{"compound": "amorphous In-Ga-O with In:Ga = 2:1", "system": "In atom (bonded to 6 O; to 5 O without the defect; 2.76 Å from the defect) at interstitial H (charge +1; as a hydroxyl; nearest metals In at 2.3 Å, In at 2.5 Å, In at 2.8 Å, In at 2.8 Å and In at 2.8 Å)", "method": "LAK on r²SCAN geometries", "remark": "such values missed their lab check, which had only other elements; a learned potential made the glass", "quadrupole coupling C_Q of ¹¹⁵In [MHz]": 267}
{"compound": "amorphous In-Zn oxide (In:Zn = 2:1)", "system": "In atom (bonded to 5 O; to 6 O without the defect; 2.69 Å from the defect) at an O vacancy (charge +2; the missing O was bonded to 4 In; nearest metals In at 2.4 Å, In at 2.5 Å, In at 2.5 Å, In at 2.7 Å and Zn at 3.5 Å)", "method": "LAK on r²SCAN geometries", "remark": "such values missed their lab check, which had only other elements; a learned potential made the glass", "quadrupole coupling C_Q of ¹¹⁵In [MHz]": 211}